amorphous InGaZnO4 quenched at 3 K/ps, In atom (neighbours O at 2.06, 2.10, 2.16, 2.28 and 2.29 Å; H at 1.95 Å; nearest metal Ga at 2.99 Å; 1.95 Å from the defect) at an O vacancy holding one H (charge +1; as H on metal; the missing O was bonded to 3 In and 1 Zn; nearest metals In at 2.1 Å, In at 2.1 Å, In at 2.5 Å, Zn at 2.7 Å and Ga at 3.1 Å) | LAK ΔSCF on r2SCAN geometries (remark: not checked against measurements; a learned potential made the glass; without the cell's charged background, about 0.2 eV higher per unit of positive charge) | In 3d core-level binding energy shift relative to the In average in the defect-free film: -0.31 eV